{"compound": "Ta4SiP", "space_group": "P4/mcc, #124", "method": "isotropic Eliashberg theory in PBEsol", "isotropic Eliashberg Tc [K]": 3.3}